First-principles data

Within Stillinger-Weber (force field), Cd2Zn4S3Se3 (space group #8) is found to have a compression modulus of 73 GPa.
YSc3HfZrO10 (space group #8) was studied in SevenNet-0 (machine-learned potential), where its compression modulus equals 149 GPa.
zircon-type HfSiO4 was studied in MACE-MPA-0 (machine-learned potential), where its compression modulus equals 219 GPa.
CoNiSe4 (space group P2/m) was studied in PET-OMat-S (machine-learned potential), where its compression modulus equals 95 GPa.
Within PET-MAD-S 1.6 (machine-learned potential), Ti3WCu4 (space group #107) is found to have a compression modulus of 151 GPa.
Within EAM (force field), MgAg (space group #166) (remark: doubtful: it relaxed to a cell whose proportions differ from the given one's by over 8%) is found to have a compression modulus of 64 GPa. Experiment gives MgAg (Pm-3m) a bulk modulus of 66 GPa.
Ni3In2Bi2 (space group #12) was studied in PBE, where its compression modulus equals 65 GPa.
Mg2AlNbO6 (space group #146) was studied in SevenNet-0 (machine-learned potential), where its compression modulus equals 158 GPa.
Within PET-OMat-S (machine-learned potential), PdPtTe2 (space group #6) is found to have a compression modulus of 82 GPa.
CdP2 (space group #98) was studied in PBEsol, where its compression modulus equals 54 GPa.
Within PBE+D3(BJ), WMoS2Se2 (space group #6) is found to have a compression modulus of 59 GPa.
Within GFN1-xTB (tight binding), Ge5Si7 (space group #156) is found to have a compression modulus of 78 GPa.